Calculated properties

clean (100)-oriented TiN surface, surface Ti atom (bonded to 5 N, and to C of the adsorbate; level with the adsorbate-free surface's top heavy atom) beside intact adsorbed MeCHO, adsorbate coverage of 0.86 per nm² / PBEsol ΔSCF on r2SCAN+rVV10 geometries (remark: its lab check passed, but had no case like this) / Ti 2p3/2 CLS relative to the substrate component 0.13 eV